Computed values

Re adatom on free-standing 1H-MoS2 monolayer with a MoS_6 vacancy, one Mo removed with all six nearest S | r2SCAN+rVV10 (remark: this method missed its lab check; includes a lasting relaxation of the sheet; the empty opening is metastable; a lower state that displaces an atom of the sheet isn't counted) | energy relative to bulk Re (at its deepest site) 0.14 eV | energy relative to an adatom on the pristine sheet (at its deepest site) -6.13 eV
single Re adatom on suspended graphene with a Stone–Wales (55-77) defect | r2SCAN+rVV10 (remark: this method missed its lab check) | energy relative to bulk Re (at its deepest site) 5.08 eV | energy relative to bulk Re (at the transition state for passing through) 8.42 eV | energy relative to an adatom on the pristine sheet (at its deepest site) -2.72 eV | energy relative to an adatom on the pristine sheet (at the transition state for passing through) 0.62 eV
one Re atom on free-standing monolayer 1T-SnS2 with two S vacancies, one in each face and as close as they can be | r2SCAN+rVV10 (remark: this method missed its lab check; the top is a crossing of two electronic states) | energy relative to bulk Re (at the transition state for passing through) 3.58 eV | energy relative to an adatom on the pristine sheet (at the transition state for passing through) 0.33 eV
single Re atom on freestanding pristine monolayer 1T-PtSe2 | r2SCAN+rVV10 (remark: this method missed its lab check) | energy relative to bulk Re (at its deepest site) 3.40 eV
one Re atom on a free-standing pristine NbS2 monolayer with the trigonal prismatic 1H structure | rev-vdW-DF2 (remark: the same calculation in r2SCAN+rVV10 missed its lab check) | energy relative to bulk Re (at its deepest site) 1.37 eV | energy relative to bulk Re (at the transition state for passing through) 3.97 eV
one rhenium atom on an unsupported 1H-phase WS2 monolayer with one sulfur vacancy on the upper side | r2SCAN+rVV10 (remark: this method missed its lab check) | energy relative to bulk Re (at its deepest site) 3.29 eV | energy relative to bulk Re (at the transition state for passing through) 7.61 eV | energy relative to an adatom on the pristine sheet (at its deepest site) -3.52 eV | energy relative to an adatom on the pristine sheet (at the transition state for passing through) 0.80 eV
single Re atom on freestanding 1H-TaS2 monolayer with an S divacancy formed by removing the top and bottom S atoms of one column | rev-vdW-DF2 (remark: the same calculation in r2SCAN+rVV10 missed its lab check) | energy relative to bulk Re (at its deepest site) 1.13 eV | energy relative to bulk Re (at the transition state for passing through) 3.49 eV | energy relative to an adatom on the pristine sheet (at its deepest site) -0.72 eV | energy relative to an adatom on the pristine sheet (at the transition state for passing through) 1.64 eV